Simulation summary

non-crystalline In–Ga–Zn oxide with [In]:[Ga]:[Zn] = 2:1:3, O atom (bonded to 3 In and 1 Zn; 2.79 Å from the defect) at an O vacancy holding one H (charge +1; as H on metal; the missing O was bonded to 2 In and 2 Zn; nearest metals Zn at 2.0 Å, In at 2.3 Å, In at 2.3 Å, Zn at 3.0 Å and Zn at 3.1 Å) by DFT (r2SCAN) (remark: such values missed their lab check; a learned potential made the glass) => quadrupole coupling C_Q of ¹⁷O 2.05 MHz, field-gradient asymmetry η 0.37
amorphous In-Ga-Zn oxide (In:Ga:Zn = 2:1:2), O atom (bonded to 2 In and 1 Zn; to 2 In, 1 Ga and 1 Zn without the defect; 3.42 Å from the defect) at interstitial H (charge -1; as a hydroxyl; nearest metals In at 2.6 Å, In at 2.7 Å, Ga at 2.7 Å, In at 2.8 Å and In at 3.0 Å) by HSE06 on r²SCAN geometries (remark: such values missed their lab check; a learned potential made the glass; it may ionize in a larger cell; metals trap two of the electrons, and in HSE06 such forms are almost never as stable as charge +1; includes a lasting rearrangement of the glass) => quadrupole coupling C_Q of ¹⁷O 4.72 MHz
Na+In co-substituted rocksalt ZnO (cation-site fractions: 4.17% Na, 4.17% In), fully relaxed Zn₄₄Na₂In₂O₄₈ supercell, one special quasi-random structure by r²SCAN+rVV10 (remark: not checked against measurements) => lattice constant a 4.280 Å
RhSi (Pnma), Sc on Rh's site, rich limits set by the pure elements or spontaneous vacancies, ignoring other compounds by PBEsol on r²SCAN geometries (remark: not checked against measurements) => solution energy (Rh-rich, Sc from bulk Sc) 1.25 eV, solution energy (Si-rich, Sc from bulk Sc) -0.52 eV
SiBr₄ + SiH₂Cl₂ → SiHBr₃ + SiHBrCl₂ (gas-phase ligand exchange) by PBE0-D3(BJ)//ωB97X-D3(BJ) (remark: not checked against measurements) => reaction enthalpy at 298 K -7.9 kJ/mol
the reaction HCOOH* → COOH* + H* on Rh(111) precovered with 1.9 (MeCp) per nm², 1.57 nm² cell by rev-vdW-DF2 => C-H distance in the transition state (breaking bond) 1.20 Å, magnitude of the transition state's imaginary frequency (rigid slab) 195 cm-1, net Bader charge on the adsorbate in the transition state -0.33 e, zero-point correction to the forward barrier -0.06 eV
2H-WS₂ (P63/mmc) with a substitutional Sn_W density of 7.7×10²⁰ cm⁻³ (4.17% of the W sublattice), layered bulk crystal, periodic neutral dopants, pristine r2SCAN+rVV10 cell, no SOC by HSE06 on r²SCAN+rVV10 geometries (remark: not checked against measurements) => calculated band gap of the undoped host 1.576 eV
4H-SiC(000-1), with one H on each top C atom, after replacing 3.1 H per nm² by Cl, reaction H(surface) + 1/2 Cl2(g) → Cl(surface) + 1/2 H2(g), 0.98 nm² cell by rev-vdW-DF2//r²SCAN+rVV10 (remark: r2SCAN+rVV10 missed its lab check on metals; on the hexagonally stacked one of this polytype's two terraces) => mean reaction energy (from zero up to this coverage) -0.26 eV